Relaxed structures from a DFT study of Ge on Zr's site next to Sc on Zr's site in ZrO2 (P21/c)

They can include metastable forms, forms that only their symmetry keeps from distorting, and reference structures, such as a clean host or a free molecule. Many lattices were held, and may come from another functional. Learned potentials proposed many of the starting structures, and made any amorphous part.

A supercell with the defect (1 Ge, 96 O, 1 Sc and 46 Zr atoms, charge -1), relaxed in r2SCAN:
144
Lattice="-4.2917 -10.4497 -5.2508 4.2917 -10.4497 5.2508 -11.1685 5.2249 5.2802" pbc="T T T"
Zr -3.413 -10.295 -3.753
O -4.94 -9.119 -2.771
O -4.456 -6.53 -2.47
O -4.507 -11.781 -2.429
O -2.587 -4.296 -1.854
O -2.608 -14.778 -1.822
O -2.608 -9.557 -1.836
O -7.774 -9.542 -1.819
Zr -6.058 -10.652 -1.505
Zr -6.043 -5.443 -1.517
Zr -3.814 -13.29 -1.086
Zr -8.964 -8.052 -1.087
Zr -3.82 -8.066 -1.141
O -2.118 -17.386 -0.792
O -7.263 -12.153 -0.766
O -2.094 -12.175 -0.788
O -12.415 -6.936 -0.761
O -7.258 -6.928 -0.768
O -2.1 -6.936 -0.801
O -5.387 -14.407 -0.106
O -0.237 -14.432 -0.113
O -10.526 -9.179 -0.105
O -5.385 -9.163 -0.114
O -0.248 -9.18 -0.13
O -10.553 -3.963 -0.098
O -0.235 -4.006 -0.112
O -5.349 -3.921 -0.134
O -10.066 -6.499 0.137
O -4.919 -6.483 0.145
O -4.923 -11.716 0.159
O -3.008 -3.487 0.74
O -3.049 -13.948 0.818
O -8.193 -8.739 0.815
O -3.044 -8.737 0.791
O -13.432 -3.523 0.8
O -8.198 -3.512 0.81
Sc -1.389 -18.068 1.118
Zr -6.49 -12.848 1.124
Zr -1.331 -12.844 1.115
Zr -11.639 -7.632 1.127
Zr -6.482 -7.609 1.124
Zr -1.339 -7.614 1.105
Zr -11.687 -2.407 1.104
Zr -6.478 -2.388 1.103
Zr -1.293 -2.364 1.127
Zr -4.225 -15.47 1.545
Zr 0.871 -15.503 1.512
Zr -9.402 -10.234 1.541
Zr -4.247 -10.22 1.534
Zr 0.881 -10.213 1.494
Zr -9.407 -5.006 1.539
Zr -4.231 -4.974 1.506
Zr 0.913 -5.014 1.526
Zr -4.234 0.23 1.525
O -2.522 -11.337 1.838
O -2.534 -6.115 1.828
O -7.691 -0.894 1.83
O -2.53 -16.556 1.862
O -7.691 -11.354 1.853
O -12.81 -6.125 1.867
O -7.692 -6.126 1.858
O -2.54 -0.909 1.857
O -5.821 -14.337 2.525
O -0.646 -14.311 2.515
O -10.964 -9.116 2.535
O -5.819 -9.107 2.526
O -0.627 -9.105 2.513
O -10.981 -3.88 2.519
O -5.814 -3.886 2.498
O -0.65 -3.879 2.518
O -5.821 1.347 2.516
O -0.176 -11.772 2.745
O -5.357 -1.345 2.75
O -5.36 -17.012 2.756
O -10.498 -11.801 2.757
O -5.349 -11.79 2.772
O -10.482 -6.57 2.774
O -5.35 -6.555 2.785
O -0.204 -6.567 2.754
O -10.515 -1.332 2.762
O -8.624 -14.756 3.413
O -3.477 -14.767 3.444
O -8.628 -9.55 3.448
O 1.738 -9.566 3.401
O -3.47 -9.532 3.426
O -8.633 -4.323 3.432
O -3.456 -4.292 3.394
O -8.635 0.91 3.429
Zr -6.931 -15.902 3.744
Zr -1.761 -10.664 3.742
Zr -12.079 -5.449 3.748
Zr -1.759 -5.445 3.736
Zr -6.93 -0.203 3.734
Zr -12.072 -10.709 3.773
Zr -6.936 -10.693 3.762
Zr -6.928 -5.447 3.754
Zr -12.073 -0.224 3.759
Zr 0.544 -13.241 4.128
Zr -4.674 -2.826 4.15
Zr -9.905 -13.344 4.159
Zr -4.686 -13.285 4.166
Zr -9.837 -8.067 4.175
Zr -4.692 -8.062 4.174
Zr 0.514 -8.066 4.174
Zr -9.84 -2.826 4.158
Zr -9.87 2.425 4.216
O 2.348 -12.033 4.429
O -8.142 -12.199 4.46
O -2.968 -12.154 4.464
O -8.132 -6.928 4.503
O -2.99 -6.911 4.477
O -8.127 -1.708 4.456
O -11.404 -14.772 4.961
O -1.121 -9.175 5.131
O -6.243 -3.958 5.125
O -6.265 -9.187 5.162
O -10.934 -11.789 5.387
O -5.802 -11.733 5.397
O -0.606 -11.711 5.364
O -10.925 -6.502 5.402
O -0.629 -6.501 5.379
O -10.925 -1.296 5.402
O -5.781 -1.268 5.38
O -5.802 -6.517 5.46
O -10.749 3.706 5.647
O -3.907 -8.747 6.047
O 1.215 -8.745 6.043
O -9.07 -3.513 6.042
O -3.911 -3.532 6.047
O -9.083 -8.728 6.084
O -8.998 1.631 6.054
Zr -7.39 -7.617 6.416
Zr -2.2 -7.618 6.363
Zr -7.358 -2.386 6.359
Zr -5.115 -10.224 6.8
Zr -5.135 -4.992 6.809
O -8.554 -11.345 7.091
O -3.446 -6.163 7.124
O -8.548 -6.068 7.142
O -8.56 -0.93 7.122
O -6.728 -3.873 7.735
O -6.669 -9.062 7.789
O -6.374 -6.445 8.192
Ge -7.913 -5.403 8.849
